Simulation summary

According to RPBE//r²SCAN+rVV10, initially bare NiAl(110), after adsorbing 13.0 N per nm² (0.92 nm² cell) (remark: a rebuilt layer, which a real surface needn't reach; its electronic state is in doubt; r2SCAN+rVV10 missed its lab check on level shifts; r2SCAN+rVV10's magnetism here may be an artefact) has a change in work function from the unmodified surface of -0.71 eV. According to rev-vdW-DF2//r²SCAN+rVV10, F adsorbed on clean Ru(0001), coverage 5.3 nm⁻² (lateral cell area of 0.76 nm²) (remark: r2SCAN+rVV10 missed its lab check on level shifts) has a change in work function from the unmodified surface of 0.69 eV.